Calculated properties

Sr2FeH6 in Fm-3m, (111) surface, 8.6 Å film | DFT-HSE06 (remark: doubtful) | E$_{vac}$ − E$_{CBM}$: 1.01 eV
Bi1 Lu1 O1 S2 in P4/nmm, tetragonal, freestanding sheet, 2 ML | r2SCAN+D3(BJ) | E$_{vac}$ − E$_{CBM}$: 4.13 eV
BiSb3Te6, sheet | DFT-r2SCAN | E$_{vac}$ − E$_{CBM}$: 4.33 eV
CsCNS in Pnma, (100) surface, 4.0 Å film | PBE0@PBE | E$_{vac}$ − E$_{CBM}$: 1.01 eV